Calculated properties

We ran mBJ on rhombohedral Ba$_2$MgN$_6$C$_6$O$_6$ [R$\bar{3}$, rhombohedral] and found that its electron band mass is 2.00 m_0.
When tetragonal Fr$_2$PdH$_4$ [I4/mmm, tetragonal] is calculated with DFT (r2SCAN), the electron band mass is 0.53 m_0.
We ran DFT-PBEsol on orthorhombic HfZrO$_4$ [Cmmm, orthorhombic] (remark: doubtful) and found that its electron band mass is 0.84 m_0.
When rhombohedral La$_2$AlGaO$_6$ [R$\bar{3}$, rhombohedral] is calculated with DFT (r2SCAN), the electron band mass is 1.21 m_0.
We ran mBJ on cubic SiC$_2$N$_4$ [Pn$\bar{3}$m, cubic] (+3% biaxial strain in the (001) plane) (remark: doubtful) and found that its electron band mass is 0.92 m_0.
When Cd2Zn2TeS3 [Cm] is calculated with DFT (r2SCAN), the electron band mass is 0.15 m_0.
We ran mBEEF on theta-Al$_2$O$_3$ (+1.12% shear strain between [100] and [010]) (remark: doubtful: the differences between the cells may be largely numerical noise or rounding) and found that its electron band mass is 0.40 m_0.
We ran DFT (LDA) on tetragonal CaAl$_2$S$_4$ [I422, tetragonal] (-0.8% uniaxial strain along [100]) and found that its electron band mass is 0.47 m_0.
When rhombohedral LiCrSe$_2$ [R$\bar{3}$m, rhombohedral] is calculated with WC (remark: doubtful), the electron band mass is 0.78 m_0.
When M'-LuTaO$_4$ is calculated with DFT (r2SCAN), the electron band mass is 1.98 m_0.
We ran DFT-PBEsol on In4GaScAs6 [Pmm2] (remark: doubtful: the gap is so narrow that the bands may be inverted) and found that its electron band mass is 0.05 m_0.
We ran DFT-PBEsol on rhombohedral GaAl$_4$PAs$_4$ [R3m, rhombohedral] and found that its electron band mass is 0.33 m_0.